Computed values

B1 Nb4 Si1 (space group No. 124), vanadium-for-niobium substitution, 1 in every 16 substituted / r²SCAN (remark: doubtful: the cells may differ in a second way, such as a distortion that only some of them made, so their differences needn't come from the stated change) / substitution energy: 0.3 eV
C2 Cr4 Ge1 P1 (space group No. 187), selenium-for-phosphorus substitution, 1 in every 4 substituted / PBEsol (remark: doubtful) / substitution energy: 1.0 eV
In1 Mg2 N4 Sb1 (space group No. 31), bismuth-for-antimony substitution, 1 in every 4 substituted / PET-OMat-S (machine-learned potential) / substitution energy: 1.9 eV
βII-Li2FeSiO4, antimony-for-iron substitution, 1 in every 4 substituted / r2SCAN+rVV10 / substitution energy: 3.3 eV
O4 Sr1 W1 (space group No. 15), potassium-for-strontium substitution, 1 in every 4 substituted / r²SCAN / substitution energy: 5.9 eV
TlSe-type InGaSe2, mercury-for-gallium substitution, 1 in every 8 substituted / AM05 (remark: doubtful: it includes the strain energy of another functional's geometry) / substitution energy: 1.0 eV
As2 Bi1 Sc4 (space group No. 11), tin-for-bismuth substitution, 1 in every 4 substituted / vdW-DF2 (remark: doubtful: it includes the strain energy of another functional's geometry) / substitution energy: 0.1 eV
Cd5 Se7 Zn2 (space group No. 8), phosphorus-for-selenium substitution (site 1 of 7), 1 in every 21 substituted / r2SCAN+D3(BJ) (remark: doubtful: it includes the strain energy of another functional's geometry) / substitution energy: 2.2 eV
Al1 H6 Li1 Rb2 (space group No. 225), potassium-for-rubidium substitution, 1 in every 8 substituted / LDA / substitution energy: -0.1 eV
Se3 Zr1 (space group No. 11), titanium-for-selenium substitution (site 3 of 3), 1 in every 24 substituted / HSE06+D3(BJ) (remark: doubtful) / substitution energy: 2.8 eV
Ga1 Mn8 Ti3 (space group No. 156), magnesium-for-titanium substitution (next to 12 Mn and 4 Ti), 1 in every 9 substituted / PBEsol / substitution energy: 1.5 eV
Mo3 N7 Ta1 W3 (space group No. 8), niobium-for-molybdenum substitution (site 1 of 3), 1 in every 9 substituted / r²SCAN / substitution energy: -2.0 eV